Calculated properties

tetragonal BaAgSn [#129], (100)-oriented surface, film 7.3 angstroms in thickness
functional: r²SCAN+SOC
remark: doubtful
N(E) within ~0.2 eV of EF: 0.796 states/eV per atom

triclinic rhenium ditelluride [#2]
functional: HSE06+D3
electron effective mass m*: 0.85 m0

rhombohedral CsK₂Au₃Sb₂ [#166], neutral K vacancy (V_K), 32-atom cell, chemical potentials of the pure elements
functional: PBEsol
remark: doubtful
E_f: 1.67 eV

triclinic Cd₃Hg₂STe₄ [#1], (010)-oriented surface, film 6.7 angstroms in thickness
functional: PBEsol
γ_surf: 0.26 J m⁻²